Computed values

With MS2, we obtain for NiPt3 [P4/nmm] a magnetic moment per atom of 0.3 μ_B/atom.
Experiment gives unstrained Fe3Ge (hexagonal D0_19 (ε), P63/mmc) a saturation moment per atom of 1.65 μB (0 K). Calculations on D019 Fe3Ge [P63/mmc] (-3.6% biaxial strain in the (0001) plane) with LDA yield a magnetic moment per atom of 1.2 μ_B/atom.
With AM05, we obtain for AsMnTi [P-62m, no. 189] (spins up-up-down) a magnetic moment per atom of 0.1 μ_B/atom.
Calculations on FeNiPt2 [P4/mmm, no. 123] (-1.5% biaxial strain in the (001) plane) with r²SCAN+SOC yield a magnetic moment per atom of 1.3 μ_B/atom.
With PBEsol, we obtain for CaFeRaS6Sr [F-43m, no. 216] (spins alternating (001) planes) a magnetic moment per atom of 0.0 μ_B/atom.
With HISS, we obtain for Cl5MnNa3 [I4/mcm, no. 140] a magnetic moment per atom of 0.6 μ_B/atom.
With PBEsol, we obtain for CsGdTe2 [P6_3/mmc, no. 194] a magnetic moment per atom of 1.8 μ_B/atom.
Calculations on CsCl-type iron monoaluminide (+0.8% biaxial strain in the (111) plane) with HSE06 yield a magnetic moment per atom of 1.2 μ_B/atom.